With r2SCAN+rVV10, we obtain for the removal of one surface atom as GeBr4(g) on Si0.5Ge0.5(100)-(2×1), with one H on each dimer atom, after replacing 3.3 H per nm² by Br (1.23 nm² cell) (remark: not checked against measurements; an upper bound; one random arrangement of the alloy) an E$_{rem}$, lowest value among the sites found, any ligands sourced from the surface of 7.61 eV.
Calculations on the removal of one surface atom as ZnBr2(g) on initially bare wurtzite ZnO(10$\bar{1}$0) after replacing 6.0 O per nm² by 2 Br apiece (lateral cell area of 1.34 nm²) with rev-vdW-DF2//r2SCAN+rVV10 (remark: not checked against measurements; an upper bound) yield an E$_{rem}$, lowest value among the sites found, any ligands sourced from the surface of 1.01 eV.
Calculations on the removal of one surface atom as SiCl(g) on clean p(2×2)-reconstructed Si(100) surface with asymmetric (buckled) dimers after uptake of 1.7 Cl atoms/nm² (lateral cell area of 1.18 nm²) with HSE06//r2SCAN+rVV10 (remark: not checked against measurements; an upper bound) yield an E$_{rem}$, lowest value among the sites found, any ligands sourced from the surface of 5.94 eV.
Calculations on the removal of one surface atom as RuBr3(g) on initially unpassivated ruthenium (0001) surface with bromine adsorbed to an areal density of 11.9 atoms/nm² (lateral cell area of 0.76 nm²) with RPBE//r2SCAN+rVV10 (remark: not checked against measurements; a rebuilt layer, which a real surface needn't reach; an upper bound) yield an E$_{rem}$, lowest value among the sites found, any ligands sourced from the surface of 0.76 eV.
Calculations on the removal of one surface atom as InCl3(g) on initially bare amorphous InGaZnO$_{4}$ surface at an adsorbed HCl coverage of 12.0 nm⁻² (lateral cell area of 1.16 nm²) with HSE06//r2SCAN+rVV10 (remark: not checked against measurements; a rebuilt layer, which a real surface needn't reach; an upper bound; one patch of a glass that a learned potential made) yield an E$_{rem}$, lowest value among the sites found, any ligands sourced from the surface of 1.48 eV.
With rev-vdW-DF2//r2SCAN+rVV10, we obtain for the removal of one surface atom as AlBr3(g) on Br-substituted α-Al$_{2}$O$_{3}$(0001) (initially bare, 5.1 O replaced per nm², 2 Br per replaced O) (lateral cell area of 1.37 nm²) (remark: not checked against measurements; a rebuilt layer, which a real surface needn't reach; an upper bound) an E$_{rem}$, lowest value among the sites found, any ligands sourced from the surface of 0.71 eV.
With RPBE//r2SCAN+rVV10, we obtain for the removal of one surface atom as NH3(g) on β-Si$_{3}$N$_{4}$(0001) (6.0 NH$_{2}$ nm⁻², 6.0 NH nm⁻²) covered with 4.0 nm⁻² of adsorbed HF (lateral cell area of 1.50 nm²) (remark: not checked against measurements; an upper bound) an E$_{rem}$, lowest value among the sites found, any ligands sourced from the surface of 0.16 eV.
With HSE06//r2SCAN+rVV10, we obtain for the removal of one surface atom as H2O(g) on pristine monoclinic HfO$_{2}$($\bar{1}$11) slab after adding 10.7 HCl per nm² as adsorbate (lateral cell area of 1.31 nm²) (remark: not checked against measurements; a rebuilt layer, which a real surface needn't reach; an upper bound) an E$_{rem}$, lowest value among the sites found, any ligands sourced from the surface of 0.70 eV.
With rev-vdW-DF2//r2SCAN+rVV10, we obtain for the removal of one surface atom as CuI2(g) on initially bare Cu(111), after adsorbing 6.1 I per nm² (0.66 nm² cell) (remark: not checked against measurements; an upper bound) an E$_{rem}$, lowest value among the sites found, any ligands sourced from the surface of 4.70 eV.
Calculations on the removal of one surface atom as Ni(g) on initially bare NiAl(110), after adsorbing 1.1 S per nm² (0.92 nm² cell) with rev-vdW-DF2//r2SCAN+rVV10 (remark: not checked against measurements; an upper bound) yield an E$_{rem}$, lowest value among the sites found, any ligands sourced from the surface of 5.73 eV.
Calculations on the removal of one surface atom as AlCl3(g) on initially bare Al(110), after adsorbing 6.7 Cl per nm² (0.90 nm² cell) with RPBE//r2SCAN+rVV10 (remark: not checked against measurements; an upper bound) yield an E$_{rem}$, lowest value among the sites found, any ligands sourced from the surface of 0.52 eV.
Calculations on the removal of one surface atom as H2O(g) on rearranged bare (010)-oriented beta-Ga$_{2}$O$_{3}$ surface that has adsorbed 10.2 × 10¹⁴ HBr molecules/cm² (lateral cell area of 1.37 nm²) with rev-vdW-DF2//r2SCAN+rVV10 (remark: not checked against measurements; a rebuilt layer, which a real surface needn't reach; an upper bound) yield an E$_{rem}$, lowest value among the sites found, any ligands sourced from the surface of 1.36 eV.
Calculations on the removal of one surface atom as GeI2(g) on Ge(111), with one H on each top Ge atom, after replacing 7.2 H per nm² by I (1.25 nm² cell) with rev-vdW-DF2//r2SCAN+rVV10 (remark: not checked against measurements; an upper bound) yield an E$_{rem}$, lowest value among the sites found, any ligands sourced from the surface of 2.21 eV.
Calculations on the removal of one surface atom as ZrCl4(g) on initially bare monoclinic ZrO2(-111), after replacing 1.5 O per nm² by 2 Cl each (1.33 nm² cell) with HSE06//r2SCAN+rVV10 (remark: not checked against measurements; an upper bound) yield an E$_{rem}$, lowest value among the sites found, any ligands sourced from the surface of 7.08 eV.
With RPBE//r2SCAN+rVV10, we obtain for the removal of one surface atom as AsCl3(g) on Cl-covered GaAs(110) at a coverage of 4.4 Cl atoms/nm², starting from the clean surface (lateral cell area of 1.35 nm²) (remark: not checked against measurements; a rebuilt layer, which a real surface needn't reach; an upper bound) an E$_{rem}$, lowest value among the sites found, any ligands sourced from the surface of 3.78 eV.
With rev-vdW-DF2//r2SCAN+rVV10, we obtain for the removal of one surface atom as H2O(g) on MgO(111) (hydroxylated, initial bridging OH: 13.1 nm⁻², HF adsorbed: 4.4 nm⁻²) (lateral cell area of 0.92 nm²) (remark: not checked against measurements; a rebuilt layer, which a real surface needn't reach; an upper bound) an E$_{rem}$, lowest value among the sites found, any ligands sourced from the surface of 0.81 eV.
Calculations on the removal of one surface atom as SiH4(g) on originally adsorbate-free NiSi(010) (space group setting Pnma, shortest cell edge b) after an uptake of 3.5 H atoms/nm² (lateral cell area of 1.13 nm²) with r2SCAN+rVV10 (remark: not checked against measurements; an upper bound; the starting surface has a lower form) yield an E$_{rem}$, lowest value among the sites found, any ligands sourced from the surface of 3.88 eV.
Calculations on the removal of one surface atom as GaCl3(g) on HCl-covered GaN(10$\bar{1}$0) (6.1 HCl/nm², initially bare) (lateral cell area of 0.99 nm²) with rev-vdW-DF2//r2SCAN+rVV10 (remark: not checked against measurements; an upper bound) yield an E$_{rem}$, lowest value among the sites found, any ligands sourced from the surface of 5.60 eV.
Calculations on the removal of one surface atom as IrI3(g) on initially bare Ir(111), after adsorbing 3.9 I per nm² (0.76 nm² cell) with r2SCAN+rVV10 (remark: not checked against measurements; an upper bound) yield an E$_{rem}$, lowest value among the sites found, any ligands sourced from the surface of 10.17 eV.
With rev-vdW-DF2//r2SCAN+rVV10, we obtain for the removal of one surface atom as H2O(g) on SiO$_{2}$(101) (α-cristobalite, 4.9 single silanols per nm² as prepared) after adsorption of HF to a coverage of 0.6 per nm² (lateral cell area of 1.63 nm²) (remark: not checked against measurements; an upper bound) an E$_{rem}$, lowest value among the sites found, any ligands sourced from the surface of 0.64 eV.
With rev-vdW-DF2//r2SCAN+rVV10, we obtain for the removal of one surface atom as NH3(g) on initially bare AlN(10-10), after adsorbing 13.0 H per nm² (0.93 nm² cell) (remark: not checked against measurements; an upper bound) an E$_{rem}$, lowest value among the sites found, any ligands sourced from the surface of 5.72 eV.
With rev-vdW-DF2//r2SCAN+rVV10, we obtain for the removal of one surface atom as Mo(g) on initially unpassivated molybdenum (100) surface with nitrogen adsorbed to an areal density of 5.1 atoms/nm² (lateral cell area of 0.79 nm²) (remark: not checked against measurements; an upper bound; r2SCAN+rVV10's magnetism here may be an artefact) an E$_{rem}$, lowest value among the sites found, any ligands sourced from the surface of 7.97 eV.
With RPBE//r2SCAN+rVV10, we obtain for the removal of one surface atom as Ti(g) on initially bare TiN(100) after substitution of 2.8 N/nm² by O (lateral cell area of 0.71 nm²) (remark: not checked against measurements; an upper bound) an E$_{rem}$, lowest value among the sites found, any ligands sourced from the surface of 6.84 eV.
With RPBE//r2SCAN+rVV10, we obtain for the removal of one surface atom as NiCl2(g) on initially unpassivated nickel (111) surface with chlorine adsorbed to an areal density of 14.4 atoms/nm² (lateral cell area of 0.62 nm²) (remark: not checked against measurements; a rebuilt layer, which a real surface needn't reach; an upper bound; its electronic state is in doubt) an E$_{rem}$, lowest value among the sites found, any ligands sourced from the surface of -0.06 eV.
With rev-vdW-DF2//r2SCAN+rVV10, we obtain for the removal of one surface atom as H2O(g) on initially bare rutile SnO2(110), after adsorbing 2.3 HCl per nm² (1.29 nm² cell) (remark: not checked against measurements; an upper bound; sensitive to the slab's thickness) an E$_{rem}$, lowest value among the sites found, any ligands sourced from the surface of 3.37 eV.
With r2SCAN+rVV10, we obtain for the removal of one surface atom as W(g) on initially unpassivated tungsten (110) surface with hydrogen adsorbed to an areal density of 21.2 atoms/nm² (lateral cell area of 0.85 nm²) (remark: not checked against measurements; an upper bound) an E$_{rem}$, lowest value among the sites found, any ligands sourced from the surface of 9.08 eV.
Calculations on the removal of one surface atom as CF4(g) on 4H-SiC(0001) surface with one OH on every topmost Si atom, after substitution of F for 12.2 OH per nm² (lateral cell area of 0.98 nm²) with RPBE//r2SCAN+rVV10 (remark: not checked against measurements; a rebuilt layer, which a real surface needn't reach; an upper bound; on the hexagonally stacked one of this polytype's two terraces; the starting surface has a lower form) yield an E$_{rem}$, lowest value among the sites found, any ligands sourced from the surface of 12.87 eV.